{"formula": "FeAs2", "sg": "Pnnm", "xc": "r2SCAN", "bulk modulus K [GPa]": 150}
{"formula": "MnFe2InC", "sg": "C2/m", "xc": "r2SCAN", "bulk modulus K [GPa]": 138}
{"formula": "Al9HfY2", "sg": "P4/mmm", "xc": "r2SCAN", "bulk modulus K [GPa]": 91}
{"formula": "Pt5ScAs", "sg": "P4/mmm", "xc": "r2SCAN", "bulk modulus K [GPa]": 207}
{"formula": "Cu3HfSi2", "sg": "C2/m", "xc": "r2SCAN", "bulk modulus K [GPa]": 153}
{"formula": "Rh2CuInB", "sg": "P4/mmm", "xc": "r2SCAN", "bulk modulus K [GPa]": 189}
{"formula": "Pd2BaSbAs", "sg": "I4/mmm", "xc": "r2SCAN", "bulk modulus K [GPa]": 78}
{"formula": "IrY2GeSi", "sg": "C2/m", "xc": "r2SCAN", "bulk modulus K [GPa]": 110}
{"formula": "Ga5Co2Ti", "sg": "I4/mmm", "xc": "r2SCAN", "bulk modulus K [GPa]": 133}
{"formula": "BeZn3O4", "sg": "Pmn2_1", "xc": "r2SCAN", "bulk modulus K [GPa]": 166}
{"formula": "TiAl2Ca3O8", "sg": "P2_1", "xc": "r2SCAN", "bulk modulus K [GPa]": 163}
{"formula": "Y2CaGe2", "sg": "P4/mbm", "xc": "r2SCAN", "bulk modulus K [GPa]": 67}
{"formula": "YMgAu2Ga2", "sg": "P-3m1", "xc": "r2SCAN", "bulk modulus K [GPa]": 94}
{"formula": "211 MAX phase AlTi2C", "xc": "r2SCAN", "bulk modulus K [GPa]": 147, "measured": "bulk modulus = 144 GPa (MAX phase)"}
{"formula": "Zn2Nb", "sg": "Fd-3m", "xc": "r2SCAN", "bulk modulus K [GPa]": 156}
{"formula": "Pt8Ti", "sg": "I4/mmm", "xc": "r2SCAN", "bulk modulus K [GPa]": 266}
{"formula": "GaPd3", "sg": "I4/mcm", "xc": "r2SCAN", "bulk modulus K [GPa]": 169}
{"formula": "C8H2I3NO4Pb", "sg": "P3_1", "xc": "r²SCAN+rVV10", "bulk modulus K [GPa]": 25}
{"formula": "SrPdAgZn", "sg": "R3m", "xc": "r2SCAN", "bulk modulus K [GPa]": 53}
{"formula": "CoMg2LaSr", "sg": "P4/mmm", "xc": "r2SCAN", "bulk modulus K [GPa]": 34}
{"formula": "PdGeTe", "sg": "Pca2_1", "xc": "r2SCAN", "bulk modulus K [GPa]": 95}
{"formula": "Hf3ZrN4", "sg": "Pm-3m", "xc": "r2SCAN", "bulk modulus K [GPa]": 278}
{"formula": "KSeCN", "sg": "P21/c", "xc": "r²SCAN+rVV10", "bulk modulus K [GPa]": 14}
{"formula": "Ag2BaS2", "sg": "I4_1/amd", "xc": "r²SCAN+rVV10", "bulk modulus K [GPa]": 42}